crystal, case, method, remark, electric quadrupole coupling constant C_Q of the O-17 nucleus [MHz]
InGaZnO4 quenched into the amorphous state at 3 K ps⁻¹, "O atom (bonded to 1 In and 2 Ga at 1.87 to 2.10 Å), defect-free, melt-quenched sample 1", r²SCAN with semicore states, such values missed their lab check; a learned potential made the glass, 6.05